1. Xe–Re pair (neutral atoms, isolated), lowest electronic state found, relative to the separate atoms: scalar-relativistic LDA (remark: not checked against measurements; lacks spin-orbit coupling, which matters here) interaction energy (3.25 Å apart) -0.057 eV, interaction energy (3.5 Å apart) -0.090 eV, interaction energy (3.75 Å apart) -0.093 eV
2. an isolated pair of neutral Cl and Ar atoms, lowest electronic state found, relative to the separate atoms: scalar-relativistic CCSD(T) (remark: not checked against measurements) interaction energy (1.1 Å apart) 56.17 eV, interaction energy (1.2 Å apart) 37.24 eV, interaction energy (1.3 Å apart) 25.55 eV, interaction energy (1.4 Å apart) 18.34 eV, interaction energy (1.5 Å apart) 13.49 eV, interaction energy (1.6 Å apart) 9.613 eV
3. Cr–Zn pair (neutral atoms, isolated), lowest electronic state found, relative to the separate atoms: scalar-relativistic CCSD(T) (remark: not checked against measurements) interaction energy (0.6 Å apart) 625.2 eV, interaction energy (0.7 Å apart) 358.7 eV, interaction energy (0.8 Å apart) 219.4 eV, interaction energy (0.9 Å apart) 138.7 eV, interaction energy (1 Å apart) 89.28 eV, interaction energy (1.1 Å apart) 58.21 eV
4. Pd–Ir pair (neutral atoms, isolated), lowest electronic state found, relative to the separate atoms: scalar-relativistic MP2 (remark: not checked against measurements) interaction energy (0.4 Å apart) 7940.4 eV, interaction energy (1 Å apart) 254.3 eV
5. V–Zn pair (neutral atoms, isolated), lowest electronic state found, relative to the separate atoms: scalar-relativistic LDA (remark: not checked against measurements) interaction energy (0.25 Å apart) 7508.4 eV, interaction energy (0.3 Å apart) 4847.5 eV, interaction energy (0.35 Å apart) 3307.6 eV, interaction energy (0.4 Å apart) 2357.6 eV, interaction energy (0.45 Å apart) 1653.6 eV, interaction energy (0.5 Å apart) 1161.1 eV
6. an isolated pair of neutral Ar and Pd atoms, lowest electronic state found, relative to the separate atoms: scalar-relativistic Hartree-Fock (remark: not checked against measurements) interaction energy (0.6 Å apart) 866.5 eV, interaction energy (0.7 Å apart) 522.5 eV, interaction energy (0.8 Å apart) 309.0 eV, interaction energy (0.9 Å apart) 186.8 eV, interaction energy (1 Å apart) 117.1 eV, interaction energy (1.1 Å apart) 76.00 eV
7. Br–Ru pair (neutral atoms, isolated), lowest electronic state found, relative to the separate atoms: scalar-relativistic CCSD(T) (remark: not checked against measurements) interaction energy (0.45 Å apart) 3227.9 eV, interaction energy (0.5 Å apart) 2295.8 eV, interaction energy (0.6 Å apart) 1240.1 eV, interaction energy (0.7 Å apart) 731.7 eV, interaction energy (0.8 Å apart) 454.2 eV, interaction energy (0.9 Å apart) 286.6 eV
8. Na–Mg pair (neutral atoms, isolated), lowest electronic state found, relative to the separate atoms: scalar-relativistic CCSD(T) (remark: not checked against measurements) interaction energy (0.1 Å apart) 9933.5 eV, interaction energy (0.125 Å apart) 6979.9 eV, interaction energy (0.15 Å apart) 5165.9 eV, interaction energy (0.2 Å apart) 3109.7 eV, interaction energy (0.25 Å apart) 1989.6 eV, interaction energy (0.3 Å apart) 1320.1 eV
9. an isolated pair of neutral Kr and Sn atoms, lowest electronic state found, relative to the separate atoms: scalar-relativistic PBE0 (remark: not checked against measurements) interaction energy (1.3 Å apart) 67.58 eV, interaction energy (1.4 Å apart) 46.93 eV, interaction energy (1.5 Å apart) 32.66 eV, interaction energy (1.6 Å apart) 22.72 eV, interaction energy (1.8 Å apart) 10.98 eV, interaction energy (2 Å apart) 5.261 eV
10. La–Tl pair (neutral atoms, isolated), lowest electronic state found, relative to the separate atoms: scalar-relativistic CCSD(T) (remark: not checked against measurements) interaction energy (0.45 Å apart) 6685.4 eV, interaction energy (0.5 Å apart) 4856.1 eV, interaction energy (0.6 Å apart) 2687.5 eV, interaction energy (0.8 Å apart) 951.2 eV, interaction energy (0.9 Å apart) 594.3 eV, interaction energy (1 Å apart) 375.9 eV
11. Be–F pair (neutral atoms, isolated), lowest electronic state found, relative to the separate atoms: scalar-relativistic PBE0 (remark: not checked against measurements) interaction energy (0.25 Å apart) 568.6 eV, interaction energy (0.3 Å apart) 381.7 eV, interaction energy (0.35 Å apart) 270.6 eV, interaction energy (0.4 Å apart) 201.5 eV, interaction energy (0.45 Å apart) 156.3 eV, interaction energy (0.5 Å apart) 121.5 eV
12. W–Hg pair (neutral atoms, isolated), lowest electronic state found, relative to the separate atoms: scalar-relativistic PBE0 (remark: not checked against measurements) interaction energy (1 Å apart) 327.8 eV, interaction energy (1.1 Å apart) 206.7 eV